{"formula": "MgHfTeO6", "sg": "P312, no. 149", "case": "(11-20) facet", "xc": "r2SCAN", "surface energy [J/m²]": 1.45}